Computed values

Q: What does rev-vdW-DF2 give for Y(EtCp)3 adsorbed on bare Cu(111) (non-dissociative adsorption, θ = 0.67 nm⁻²)?
A: The closest bonding distance of adsorbate C to surface Cu is 2.40 Å.